Simulation summary

Compound & Theory & Remark & Result \\
\hline
amorphous B50Si36Al8Ca6 oxide & r2SCAN+rVV10 & a learned potential made the glass & mass density 2.139 g cm⁻³; elastic modulus (E) 45.2 GPa; avg. CN of cations 3.67; mean bond length 1.612 Å; ΔE_form -2.80 eV per atom \\
amorphous Si66Ge24Ca10 oxide & r2SCAN+rVV10 & a learned potential made the glass & mass density 2.762 g cm⁻³; elastic modulus (E) 57.7 GPa; avg. CN of cations 4.18; mean bond length 1.756 Å; ΔE_form -2.69 eV per atom \\
melt-quenched amorphous 68.4SiO₂-23La₂O₃-8.6Al₂O₃ (mol%) & r2SCAN+rVV10 & a learned potential made the glass & mass density 4.113 g cm⁻³; elastic modulus (E) 79.1 GPa; avg. CN of cations 5.20; mean bond length 2.090 Å; ΔE_form -3.32 eV per atom \\
melt-quenched amorphous As₂₀Sb₂₀Se₆₀ & r2SCAN+rVV10 & a learned potential made the glass & mass density 4.850 g cm⁻³; elastic modulus (E) 17.5 GPa; average atomic coordination 2.47; mean bond length 2.538 Å; ΔE_form -0.109 eV per atom \\